cubic magnesium stannide, at 1 GPa / PBE+SOC (remark: doubtful) / density of states N(E) averaged over approximately EF ± 0.2 eV: 0.086 states/eV per atom
hexagonal BaAlGa in P-6m2, No. 187 / PET-OMAD-S (machine-learned potential) (remark: without LO-TO splitting) / top zone-centre optical mode: 260 cm-1